{"compound": "magnesia", "space_group": "Fm-3m, #225", "system": "pair made of a substitutional B impurity at the Mg site and a substitutional Na impurity at the Mg site (BMg–NaMg), charge state -1, Cs symmetry", "method": "PBEsol at r2SCAN's lattice", "mean distance from B to 2 O neighbours (for the defect's B) [Å]": 1.509, "mean distance from Na to 5 O neighbours (for the defect's Na) [Å]": 2.185}